DFT results

r2SCAN meta-GGA predicts that a neutral Zn-on-Pd antisite (next to 4 Pd, 4 Ti and 6 Zn) in TiPd2Zn3 in No. 99 (24-atom supercell, elemental reference states) has an E_f of 1.1 eV. r2SCAN meta-GGA gives the (1 0 0) surface of Cd2SnSiP4 in No. 82 (film 14.4 angstroms in thickness) an E_surf of 0.9 J m-2. DFT (PBEsol) gives BaSrNiMoO6 in No. 216 (remark: doubtful) a directional harmonic mean hole mass ⟨1/mh*⟩⁻¹ of 0.691 m_0. r2SCAN meta-GGA gives a neutral interstitial O atom in TaNb15 in No. 65 (32 atoms/cell) a near-Fermi-level density of states (DOS, window half-width ≈ 0.4 eV) of 1.155 states/eV per atom. DFT (PBEsol) gives TaNbW2 in No. 123 a θD^el of 296.2 K. r2SCAN meta-GGA predicts that Se incorporated on the S sublattice (site 2 of 2) in GdPS in No. 62 (1 out of 16) has a total spin magnetic moment of the cell of 112 Bohr magnetons and a largest atomic spin magnetic moment of 7.026 Bohr magnetons. BEEF-vdW gives Ti incorporated on the Sc sublattice (11-fold site) in Sc4Pt2Zn in No. 166 (1 out of 16) a near-Fermi-level density of states (DOS, window half-width ≈ 0.4 eV) of 0.863 states/eV per atom. r2SCAN meta-GGA predicts that B incorporated on the C sublattice in iron carbide in No. 167 (1 out of 8) has a near-Fermi-level density of states (DOS, window half-width ≈ 0.4 eV) of 0.558 states/eV per atom, a spin polarisation near the Fermi level of -49.92 %, a total spin magnetic moment of the cell of 54.3 Bohr magnetons and a largest atomic spin magnetic moment of 2.395 Bohr magnetons.